Computed values

* CH3OH* dissociating to CH2OH* + H* on Ru(0001) at 3.1 Me-amd/nm², 1.59 nm² cell, Me-amd: N,N'-dimethylacetamidinate: RPBE//rev-vdW-DF2 reverse reaction barrier with respect to separately adsorbed products 0.90 eV, transition-state energy referenced to the vapor-phase reactant 1.95 eV